First-principles data

m-hafnium(IV) oxide, strontium at the hafnium position, net spin 2 μB at charge +2 and 1 μB at charge +1, in a metastable form at charge +2 / DD-r²SCAN (remark: such values missed their lab check) / vertical photoluminescence energy for electron capture at charge +2 4.40 eV
hafnium zirconate in Pc, copper at the hafnium position, net spin 1 μB at charge -2 and 0 μB at charge -3 / DD-r²SCAN (remark: such values missed their lab check) / vertical photoluminescence energy for electron capture at charge -2 0.74 eV / vertical photoionization energy for electron emission from charge state -3 3.17 eV
monoclinic ZrO2 in P21/c, interstitial F, net spin 1 μB at charge 0 and 0 μB at charge -1, in a metastable form at charge -1 / DFT-HSE06 (remark: the host also self-traps holes; such energies were too low in their lab check) / vertical emission energy for radiative capture of a hole by the defect in charge state -1 0.22 eV / vertical optical ionization energy, hole to the valence band, initial charge state 0 3.61 eV
low quartz (silicon(IV) oxide), niobium at the silicon position, net spin 0 μB at charge +1 and 1 μB at charge 0 / DD-r²SCAN (remark: such values missed their lab check) / vertical photoluminescence energy for electron capture at charge +1 2.95 eV / vertical photoionization energy for electron emission from charge state 0 6.01 eV / vertical emission energy for radiative capture of a hole by the defect in charge state 0 4.57 eV / vertical optical ionization energy, hole to the valence band, initial charge state +1 7.63 eV
aluminium nitride, calcium at the aluminum position, net spin 2 μB at charge +1 and 1 μB at charge 0 / DFT-HSE06 (remark: such energies were too low in their lab check) / vertical photoluminescence energy for electron capture at charge +1 4.44 eV / vertical optical ionization energy, hole to the valence band, initial charge state +1 1.16 eV
β-trisilicon tetranitride, silicon-vacancy pair (Si(N)–V(N)), on the N site with 3 Si neighbours at a mean 1.73 Å and the N site with 3 Si neighbours at a mean 1.74 Å, net spin 1 μB at charge +1 and 0 μB at charge 0, in a metastable form at charge +1 / DD-r²SCAN (remark: such values missed their lab check) / vertical photoluminescence energy for electron capture at charge +1 3.80 eV / vertical photoionization energy for electron emission from charge state 0 5.81 eV / vertical emission energy for radiative capture of a hole by the defect in charge state 0 1.14 eV / vertical optical ionization energy, hole to the valence band, initial charge state +1 3.15 eV
rutile TiO2 in P42/mnm, Ag on Ti's site, net spin 1 μB at charge 0 and 0 μB at charge -1, in a metastable form at charge 0 / HISS (remark: the spin is unsure; depends on the cell's size; such values missed their lab check) / vertical photoluminescence energy for electron capture at charge 0 2.14 eV / vertical photoionization energy for electron emission from charge state -1 3.99 eV
gallium mononitride, silver at the gallium position, net spin 1 μB at charge -1 and 0 μB at charge -2, in a metastable form at charge -1 / DD-r²SCAN (remark: such values missed their lab check) / vertical photoluminescence energy for electron capture at charge -1 1.13 eV / vertical photoionization energy for electron emission from charge state -2 2.06 eV / vertical emission energy for radiative capture of a hole by the defect in charge state -2 1.64 eV / vertical optical ionization energy, hole to the valence band, initial charge state -1 2.56 eV
4H-carborundum, mercury at the silicon position, on the hexagonal site of Si, net spin 3 μB at charge +1 and 2 μB at charge 0 / DD-r²SCAN (remark: such values missed their lab check) / vertical photoluminescence energy for electron capture at charge +1 2.50 eV / vertical photoionization energy for electron emission from charge state 0 3.06 eV / vertical emission energy for radiative capture of a hole by the defect in charge state 0 0.44 eV / vertical optical ionization energy, hole to the valence band, initial charge state +1 1.00 eV
elemental silicon, arsenic-selenium pair (As(Si)–Se(Si)), net spin 0 μB at charge +1 and 1 μB at charge 0 / DD-r²SCAN (remark: such values missed their lab check) / vertical photoluminescence energy for electron capture at charge +1 0.18 eV / vertical photoionization energy for electron emission from charge state 0 0.25 eV / vertical emission energy for radiative capture of a hole by the defect in charge state 0 0.90 eV / vertical optical ionization energy, hole to the valence band, initial charge state +1 0.97 eV
monoclinic gallium sesquioxide, vacancy-hydrogen pair (V(O)–H(i)), on the O site with 3 Ga neighbours at a mean 1.91 Å, net spin 1 μB at charge +2 and 0 μB at charge +1, in a metastable form at charge +2 / DFT-HSE06 (remark: one charge is never the lowest (negative U); the pair isn't bound at some charges; such energies were too low in their lab check) / vertical photoluminescence energy for electron capture at charge +2 2.73 eV
germanium, bismuth-vacancy pair (Bi(Ge)–V(Ge)), net spin 2 μB at charge -1 and 1 μB at charge -2 / HISS (remark: the spin is unsure; such values missed their lab check) / vertical photoluminescence energy for electron capture at charge -1 0.35 eV / vertical photoionization energy for electron emission from charge state -2 0.57 eV / vertical emission energy for radiative capture of a hole by the defect in charge state -2 0.49 eV / vertical optical ionization energy, hole to the valence band, initial charge state -1 0.71 eV
alpha-aluminum(III) oxide in R-3c, interstitial rhodium, net spin 2 μB at charge +1 and 1 μB at charge 0 / DFT-r2SCAN (remark: such energies were too low in their lab check) / vertical photoluminescence energy for electron capture at charge +1 0.35 eV / vertical photoionization energy for electron emission from charge state 0 4.56 eV / vertical emission energy for radiative capture of a hole by the defect in charge state 0 2.59 eV / vertical optical ionization energy, hole to the valence band, initial charge state +1 6.80 eV
c-diindium trioxide, copper at the indium position, on the In site with 6 O neighbours at a mean 2.18 Å, net spin 2 μB at charge 0 and 1 μB at charge -1, in a metastable form at charge -1 / HISS (remark: the host also self-traps holes; such values missed their lab check) / vertical emission energy for radiative capture of a hole by the defect in charge state -1 0.76 eV / vertical optical ionization energy, hole to the valence band, initial charge state 0 2.90 eV
indium gallium zinc oxide in P2/m, platinum at the gallium position, with its cations ordered, net spin 1 μB at charge +2 and 0 μB at charge +1 / DFT-HSE06 (remark: such energies were too low in their lab check) / vertical photoluminescence energy for electron capture at charge +2 1.61 eV / vertical optical ionization energy, hole to the valence band, initial charge state +2 1.41 eV
zinc-blende SiGe in F-43m, technetium at the silicon position, an ordered alloy, net spin 2 μB at charge +1 and 1 μB at charge 0 / HISS (remark: such values missed their lab check) / vertical photoluminescence energy for electron capture at charge +1 1.01 eV / vertical photoionization energy for electron emission from charge state 0 1.18 eV / vertical emission energy for radiative capture of a hole by the defect in charge state 0 0.17 eV / vertical optical ionization energy, hole to the valence band, initial charge state +1 0.34 eV